Simulation summary

With HSE03+SOC, we obtain for SnSTe (R-3m) (remark: doubtful: it includes the strain energy of another functional's geometry) a relative total energy (P2/m phase taken as zero) of 52.72 meV atom⁻¹.